Calculated properties

C15H11BrO (space group P-1, triclinic) was studied in r²SCAN+rVV10, where its electrons per atom (filled shells, C 2p) equals 2.8, its band centre from the valence band top (filled shells, C 2p) equals -4.59 eV, its electrons per atom (filled shells, H 1s) equals 0.7, its band centre from the valence band top (filled shells, H 1s) equals -5.61 eV, its electrons per atom (filled shells, O 2p) equals 4.6 and its band centre from the valence band top (filled shells, O 2p) equals -2.90 eV. Within r2SCAN, Ga3Ir4V (space group I4/mmm, tetragonal) is found to have an electrons per atom (filled shells, Ga 4p) of 2.3 and a band centre from the Fermi level (filled shells, Ga 4p) of -5.09 eV. Within r2SCAN, BaRu4Sn6 (space group I-42m, tetragonal) is found to have an electrons per atom (filled shells, Sn 5p) of 2.5 and a band centre from the Fermi level (filled shells, Sn 5p) of -2.64 eV. Within r2SCAN, CoSe3U (space group Pnma, orthorhombic) is found to have an electrons per atom (filled shells, Co 3d) of 7.7, a band centre from the Fermi level (filled shells, Co 3d) of -1.61 eV, an electrons per atom (filled shells, U 6d) of 2.4, an electrons per atom (filled shells, U 5f) of 2.9, a band centre from the Fermi level (filled shells, U 5f) of -0.98 eV and an electrons per atom (filled shells, Se 4p) of 4.4. Within r2SCAN, Cu3SnSeS3 (space group Cm) is found to have an electrons per atom (filled shells, Cu 3d) of 9.7, a band centre from the Fermi level (filled shells, Cu 3d) of -2.15 eV, an electrons per atom (filled shells, Sn 5s) of 1.3, a band centre from the Fermi level (filled shells, Sn 5s) of -8.53 eV, an electrons per atom (filled shells, Sn 5p) of 2.0 and an electrons per atom (filled shells, Se 4p) of 4.7. C12H7N3OS (space group Cc, monoclinic) was studied in r²SCAN+rVV10, where its electrons per atom (filled shells, N 2p) equals 3.4, its band centre from the valence band top (filled shells, N 2p) equals -3.73 eV, its electrons per atom (filled shells, S 3p) equals 3.8 and its band centre from the valence band top (filled shells, S 3p) equals -3.09 eV. Within r2SCAN, CoNi2 (space group C2/m, monoclinic) is found to have an electrons per atom (filled shells, Co 3d) of 7.7, a band centre from the Fermi level (filled shells, Co 3d) of -3.04 eV, an electrons per atom (filled shells, Ni 3d) of 8.8 and a band centre from the Fermi level (filled shells, Ni 3d) of -2.43 eV. Within r2SCAN, V6W5Al (space group Immm) is found to have an electrons per atom (filled shells, V 3d) of 3.9, a band centre from the Fermi level (filled shells, V 3d) of -1.70 eV, an electrons per atom (filled shells, W 5d) of 5.1, a band centre from the Fermi level (filled shells, W 5d) of -2.24 eV, an electrons per atom (filled shells, Al 3p) of 2.6 and a band centre from the Fermi level (filled shells, Al 3p) of -2.99 eV. Al4Ba3Ga4 (space group Immm, orthorhombic) was studied in r2SCAN, where its electrons per atom (filled shells, Ba 5p) equals 5.9, its band centre from the Fermi level (filled shells, Ba 5p) equals -13.50 eV, its electrons per atom (filled shells, Ga 4s) equals 1.2, its band centre from the Fermi level (filled shells, Ga 4s) equals -6.35 eV, its electrons per atom (filled shells, Ga 4p) equals 2.6 and its band centre from the Fermi level (filled shells, Ga 4p) equals -2.22 eV. Ag2HgGeSe2S2 (space group Fmm2) was studied in r²SCAN+rVV10, where its electrons per atom (filled shells, Ag 4d) equals 9.8, its band centre from the valence band top (filled shells, Ag 4d) equals -3.37 eV, its electrons per atom (filled shells, Hg 5d) equals 10, its band centre from the valence band top (filled shells, Hg 5d) equals -6.90 eV, its electrons per atom (filled shells, Ge 4s) equals 1.3 and its band centre from the valence band top (filled shells, Ge 4s) equals -10.41 eV. C15 Pt2Pu was studied in r2SCAN, where its electrons per atom (filled shells, Pu 6d) equals 2.3, its band centre from the Fermi level (filled shells, Pu 6d) equals -3.52 eV, its electrons per atom (filled shells, Pu 5f) equals 5.4, its band centre from the Fermi level (filled shells, Pu 5f) equals -1.16 eV, its electrons per atom (filled shells, Pt 5d) equals 8.9 and its band centre from the Fermi level (filled shells, Pt 5d) equals -3.63 eV. F3HMg (space group P21/m, monoclinic) was studied in r²SCAN+rVV10, where its electrons per atom (filled shells, H 1s) equals 0.3, its band centre from the valence band top (filled shells, H 1s) equals -5.55 eV, its electrons per atom (filled shells, F 2p) equals 5.8 and its band centre from the valence band top (filled shells, F 2p) equals -1.60 eV. LaSe4Tl2Y (space group P2/m, monoclinic) was studied in r²SCAN+rVV10, where its electrons per atom (filled shells, Y 4d) equals 1.7, its electrons per atom (filled shells, Se 4p) equals 4.6 and its band centre from the valence band top (filled shells, Se 4p) equals -2.39 eV. Within r²SCAN+rVV10, PS2SeTl (space group Immm, orthorhombic) is found to have an electrons per atom (filled shells, Tl 6s) of 1.9, a band centre from the valence band top (filled shells, Tl 6s) of -3.85 eV, an electrons per atom (filled shells, Tl 6p) of 0.9, an electrons per atom (filled shells, P 3p) of 2.9, an electrons per atom (filled shells, Se 4p) of 4.2 and a band centre from the valence band top (filled shells, Se 4p) of -2.78 eV. Within r2SCAN, SrPd2Si2 (space group I4/mmm) is found to have an electrons per atom (filled shells, Pd 4d) of 9.3, a band centre from the Fermi level (filled shells, Pd 4d) of -3.75 eV, an electrons per atom (filled shells, Si 3p) of 3.1 and a band centre from the Fermi level (filled shells, Si 3p) of -3.19 eV. Within r²SCAN+rVV10, CuF8Zn2 (space group P-1, triclinic) is found to have an electrons per atom (filled shells, Cu 3d) of 8.6, a band centre from the valence band top (filled shells, Cu 3d) of -4.39 eV, an electrons per atom (filled shells, Zn 3d) of 9.9, a band centre from the valence band top (filled shells, Zn 3d) of -2.95 eV, an electrons per atom (filled shells, F 2p) of 5.6 and a band centre from the valence band top (filled shells, F 2p) of -2.49 eV.